SrAs2Se3S (P1, No. 1) (ordered, space group P1, 41% unlike pairs) was studied in HSE, where its energy relative to the P1 ordering with 54% unlike pairs equals 6.329 meV atom⁻¹.